{"formula": "underdense amorphous InGaZnO₄ of density 4.75 g/cm³", "case": "O atom (bonded to 2 Ga and 1 Zn; 2.73 Å from the defect) at an O vacancy holding one H (charge -1; as H on metal; the missing O was bonded to 1 In, 2 Ga and 1 Zn; nearest metals Ga at 1.9 Å, Ga at 2.2 Å, In at 2.3 Å, Ga at 2.9 Å and Zn at 3.0 Å)", "xc": "DFT (r2SCAN)", "remark": "not checked against measurements; a learned potential made the glass; metals trap two of the electrons, and in HSE06 such forms are almost never as stable as charge +1; without the cell's charged background, about 0.2 eV higher per unit of positive charge; with the core hole its sign may differ", "initial-state contribution to the O 1s binding energy shift from the average over O atoms in the defect-free film [eV]": -0.28, "initial-state chemical shift of the O 1s XPS binding energy from the same atom's defect-free value [eV]": 0.05}
{"formula": "OH-terminated amorphous SiO₂ (4.1 OH nm⁻²)", "case": "reaction O-H* + RuO4 → O-RuO3(OH)* at a full inhibitor layer of butyl(dimethylamino)dimethylsilane (bound by SiMe2(nBu)(NMe2) + H* → SiC6H15* + C2H7N; 2.1 per nm²), less one molecule per cell,, 1.45 nm² supercell", "xc": "rev-vdW-DF2//r²SCAN+rVV10", "remark": "not checked against measurements; one patch of a glass that a learned potential made; the slab has a lower form", "saddle-point energy relative to the isolated reactants [eV]": 1.02, "activation barrier relative to the adsorbed state [eV]": 1.40, "inhibitor-induced shift in transition-state energy (inhibited minus uninhibited surface, each at its best site) [eV]": 0.31, "final-state energy with products adsorbed, relative to reactants at infinite separation [eV]": 0.90}